Computed values

Q: What does HSE06 on r2SCAN+rVV10 geometries give for polar o-Hf0.5Zr0.5O2 with 6.25% of the cations replaced by Y and 1.56% of the O sites left vacant as compensation ((001) film at +2% biaxial strain, one quasi-random Hf15Zr15Y2O63 cell, uniform polarization reversal with the polar and spacer layers swapping roles)?
A: The calculated energy gap (at the transition state) is 4.92 eV.

Q: What does r2SCAN+rVV10 give for the reaction O-[C3H9Si]* + Mo(NMe2)4 → O-Mo(NMe2)3* + [C3H9Si]NMe2 (Mo(NMe2)4 = tetrakis(dimethylamido)molybdenum) at a full inhibitor layer of (dimethylamino)trimethylsilane (bound by SiMe3(NMe2) + H* → SiC3H9* + C2H7N; 2.7 per nm²) on amorphous Al2O3 with 7.2 OH per nm² (1.11 nm² cell) (remark: one patch of a glass that a learned potential made; the slab has a lower form)?
A: The q_Bader of the reacting O atom at the transition state is -1.65 e, the q_Bader of the reacting Si atom at the transition state is 2.99 e, the q_Bader of the reacting Mo atom at the transition state is 1.90 e and the q_Bader of the reacting N atom at the transition state is -1.20 e.

Q: What does r2SCAN meta-GGA give for the Σ35 (513)[11-2] symmetric tilt grain boundary in L12 Al3Sc?
A: The site-to-nucleus distance of the largest interstitial site is 2.30 angstrom.

Task: estimate the scalar-relativistic r2SCAN result for the Br–In pair (neutral atoms, isolated) (lowest electronic state found, spin-unrestricted).
Answer: number of unpaired electrons (nα − nβ) at r = 0.3 Å 2, number of unpaired electrons (nα − nβ) at r = 0.35 Å 0.00, number of unpaired electrons (nα − nβ) at r = 0.4 Å 2, number of unpaired electrons (nα − nβ) at r = 0.45 Å 2, number of unpaired electrons (nα − nβ) at r = 0.6 Å 2 and number of unpaired electrons (nα − nβ) at r = 0.7 Å 0.00

Q: What does PBEsol on rescaled r2SCAN geometries (VASP) give for substitutional N on the Si site at the (4,1) stacking fault on the (0001) plane in SiC (P63mc, no. 186) (4H polytype, Zhdanov numbers counted towards the Si face, charge +1) (remark: not checked against measurements; uncertain by about 0.005 eV from the potential step across the fault)?
A: The energy change on moving the guest from a bulk cubic site on its lower-energy side of the polar fault to the site nearest the fault plane (negative if bound) is 0.126 eV and the energy change on moving the guest from a bulk cubic site on its lower-energy side of the polar fault to the lowest-energy site near the fault (negative if bound) is -0.020 eV.

Q: What does HSE06 hybrid DFT give for H_O in orthorhombic Hf0.5Zr0.5O2 between TiN(111) electrodes with 5.6 extra O per nm² (1.2 Å from the electrode's outer plane at interface 2, at a site bonded to 3 Ti + 1 Zr, 6.3×10¹³ per cm²) (remark: one site in one model; run without spin; not checked against measurements)?
A: The formation energy with the electron reservoir at the electrode Fermi level and H2 and O2 molecules as the atomic reservoirs is 5.04 eV.

Task: estimate the rev-vdW-DF2 result for the dissociation of adsorbed C2H4 into adsorbed CH2CH and H on W(110) (remark: not checked against measurements).
Answer: surface reaction energy ΔE, each adsorbate in its own cell -0.65 eV

Q: What does PBEsol on r2SCAN geometries give for V_Cu at the coherent (111) twin interface in Cu (Fm-3m, no. 225) (remark: not checked against measurements)?
A: The segregation energy at the site closest to the fault plane (negative = bound) is 0.006 eV.

Q: What does ωB97M-V//ωB97X-D3(BJ) give for the gas-phase dissociation RhCp(py)⁺ (rearranged) → RhCp⁺ + pyridine (py: pyridine) (remark: not checked against measurements)?
A: The energy change on dissociation at 0 K is 2.23 eV.

Task: estimate the transition-state theory on ωB97M(2)//PBE0-D3(BJ) with Lindemann falloff result for the gas-phase reaction (CH3)3CNH2 → CH3C(CH2)CH3 + NH3 (remark: the same calculation in ωB97M-V missed its lab check on main-group rates).
Answer: lg(k/s⁻¹) at 300 °C in 100 Pa of N2 -13.2

Task: estimate the dielectric-dependent r2SCAN hybrid on r2SCAN geometries result for S interstitial at the 30° Shockley partial dislocation in Si (Fd-3m, no. 227) (Burgers vector 1/6⟨112⟩, line along ⟨110⟩, glide plane (111), core structure: glide set, with its core atoms paired along the line, one defect per 15.4 Å of line) (remark: the same calculation in r2SCAN missed its lab check).
Answer: binding energy to the dislocation in charge state 0 (positive = attractive) 1.86 eV

Task: estimate the a mean-field microkinetic model on optB88-vdW//rev-vdW-DF2 (worse than guessing on published processes) result for thermal atomic layer deposition of MoSi2 from Mo(PF3)6 followed by Si3H8 on the Si-terminated (112) surface of tetragonal MoSi2 (doses: 10 Pa for 2 s then 100 Pa for 10 s, with 5 s purges) (remark: this model missed its lab check; saturation is unsure, as dense layers rebuild the surface; no growth of MoSi2; that may be false, as this functional puts deposition too far uphill).
Answer: net growth per cycle (GPC) of Mo at 100 °C 0.00 atoms/nm², net growth per cycle (GPC) of Si at 100 °C 0.00 atoms/nm², net growth per cycle (GPC) of Mo at 200 °C 0.00 atoms/nm², net growth per cycle (GPC) of Si at 200 °C 0.00 atoms/nm², net growth per cycle (GPC) of Mo at 300 °C 0.00 atoms/nm² and net growth per cycle (GPC) of Si at 300 °C 0.00 atoms/nm²

Task: estimate the HSE06 on r2SCAN geometries result for an In atom (bonded to 5 O; 2.66 Å from the defect) at interstitial H (charge +1; as a hydroxyl; nearest metals In at 2.5 Å, In at 2.5 Å, Zn at 2.6 Å, In at 2.7 Å and In at 2.7 Å) in low-density non-crystalline InGaZnO4 (mass density 4.75 g/cm³) (remark: such values missed their lab check, which had only other elements; a learned potential made the glass).
Answer: ¹¹⁵In quadrupolar coupling constant C_Q 363 MHz

Task: estimate the PBE0-D3(BJ)/SMD//B3LYP-D4 result for the aqueous cleavage of the Si-F bond of Si(OH)3-F by water (helped by F⁻) (3 further explicit waters, etchant at 1 mol/L, associative path) (remark: this method missed its lab check; the change with temperature is unreliable).
Answer: log₁₀(k_TST/s⁻¹) per bond (80 °C, [etchant] = 1 M) 3.1

Q: What does PBEsol on HSE06 geometries give for V(O) in ZnO (charge +1, spin 1/2, about C3v symmetry, nucleus: Zn with 4 O at 1.96 to 2.01 Å, 5.26 Å from the atom with the most spin, mean of 3 alike) (remark: this charge is never the stable one)?
A: The zinc-67 nuclear quadrupole coupling constant (NQCC) is 7.97 MHz and the spin density integrated over the atom's Voronoi cell is 0.004 electrons.

Q: What does r2SCAN on r2SCAN+rVV10 geometries give for a C atom (in C9H17HfN2O3; bonded to H and 2 C; C-C 1.34 to 1.48 Å) of the adsorbed product of the step O-Hf(C5H5)(NMe2)2* + O3 → O-Hf(NMe2)2(C5H5O3)* (earlier: HfCp(NMe2)3 binds at O-H and loses NMe2 as HNMe2) on α-cristobalite SiO2(101) with 4.9 single silanols per nm² (coverage 0.61 per nm²) (remark: the product may have lower forms)?
A: The Q_Bader of C (ground state) is -0.11 e, the Bader charge of C with the core hole (hole charge included) is -1.16 e and the increase in the adsorbate's Bader electron population with the core hole (an overestimate of the charge transfer) is 0.08.

Task: estimate the rev-vdW-DF2 result for the reaction Ru(CH2CHCHCH2)(PhEt)(g) → Ru(s) + PhEt(g) + CH2CHCHCH2(g) (PhEt: ethylbenzene) (remark: this method missed its lab check, putting depositions too far uphill).
Answer: electronic energy of reaction -0.81 eV, free energy change of the reaction at 200 °C, 1 bar of each gas -1.78 eV, free energy change of the reaction at 300 °C, 1 bar of each gas -1.97 eV and free energy change of the reaction at 400 °C, 1 bar of each gas -2.16 eV

Q: What does harmonic transition-state theory on RPBE//rev-vdW-DF2 give for the reaction HCO* → CH* + O* on Ru/Si-terminated CsCl-type RuSi(110)?
A: The 200 °C forward rate constant, log10(k/s⁻¹) is -0.6, the 300 °C forward rate constant, log10(k/s⁻¹) is 1.6, the 400 °C forward rate constant, log10(k/s⁻¹) is 3.2 and the common logarithm of the rate constant of the back reaction in s⁻¹ per site, at 300 °C and unit coverages is 1.8.

Task: estimate the optB88-vdW//r2SCAN+rVV10 result for tricarbonyl(trimethylenemethane)ruthenium adsorbed on a full inhibitor layer of aniline (bound by aniline → C6H6N* + ½ H2; 4.5 per nm²) on clean TiN(100) surface (1.78 nm² cell) (remark: not checked against measurements; its electronic state is in doubt).
Answer: non-dissociative adsorption energy (negative if bound) -0.53 eV

Q: What does r2SCAN ΔSCF on r2SCAN+rVV10 geometries give for a Cl atom (in Cl3Si; bonded to Si; Cl-Si 1.98 Å; one of 2 alike) of reacted SiCl4 (split into Cl3Si (on F) and Cl (on Al)) on AlN(0001) with 75% F coverage relative to the top-layer Al sites (coverage 1.00 per nm²) (remark: not checked against measurements; the slab has an unscreened polarization field; other products may be lower)?
A: The ΔBE(Cl 2p3/2) vs. Cl bonded to Si in SiCl4(g) is 0.12 eV, the initial-state contribution to the Cl 2p3/2 core-level shift relative to Cl bonded to Si in gas-phase SiCl4 is 0.93 eV and the final-state relaxation contribution to the Cl 2p3/2 chemical shift from chlorine bonded to silicon in the free SiCl4 molecule is -0.81 eV.

Task: estimate the ωB97X-D3(BJ) result for gaseous Mo(CO)3(PH3) (name: tricarbonyl(phosphine)molybdenum).
Answer: shortest distance from the central molybdenum atom to a ligand carbon atom 1.909 angstrom, max. central atom-ligand distance d(Mo-C) 1.997 angstrom, Mo–P distance 2.462 angstrom, smallest C–Mo–C bond angle 86 degrees, largest C–Mo–C bond angle 87 degrees and smallest ∠(C–Mo–P) 89 degrees

Task: estimate the r2SCAN + T-matrix result for As(i) in C (Fd-3m, no. 227) (charge +2, 1 unpaired electron) (remark: not checked against measurements; leaves out scattering by the defect's spin or reorientation).
Answer: resonance frequency for phonon scattering 6.3 THz

Task: estimate the r2SCAN meta-GGA result for S substituting for Al at the coincidence interface of RuAl(110) with Ta-terminated WC-type TaN(0001) (most stable site, one solute atom per 1.51 nm², matched at 6:10 surface cells, rotated by 24.7°, TaN strained by 1.6% and -0.5%) (remark: an idealized interface, with no sites tried inside the TaN).
Answer: smallest S-Ru spacing around the S solute 2.25 angstrom, smallest S-Ta spacing around the S solute 2.47 angstrom, smallest S-Al spacing around the S solute 2.83 angstrom, Bader charge on the S solute atom -0.77 e and Voronoi cell volume of the S solute 12.7 Å3

Task: estimate the DD-r2SCAN result for H(i) in InP (net spin 1 μB at charge 0 and 0 μB at charge -1, in a metastable form at charge 0) (remark: one charge is never the lowest (negative U); such values missed their lab check).
Answer: ΔE_rel at q = 0, initial geometry q = -1 0.44 eV, Huang–Rhys S of the final charge state 0 after a vertical transition at the geometry of charge state -1 35, 1D effective phonon energy ħΩ, charge 0, 0/-1 CCD 12 meV, ΔE_rel at q = -1, initial geometry q = 0 0.50 eV, Huang–Rhys S of the final charge state -1 after a vertical transition at the geometry of charge state 0 33 and 1D effective phonon energy ħΩ, charge -1, 0/-1 CCD 15 meV